Simulation summary

At the r2SCAN level, the (11-20) RuRhCoAl3 surface (P3m1, trigonal) (4.1 Å film) shows a density of states within about 0.2 eV of the Fermi level of 0.599 states/eV per atom, a spin polarisation near the Fermi level of -15.35 % and a largest spin moment on one atom of 1.874 μB.

According to HSE06, the (1 0 1) La2NiAl4Ge2 surface (I4/mmm, tetragonal) (8.3 Å film) has a density of states within about 0.2 eV of the Fermi level of 0.366 states/eV per atom.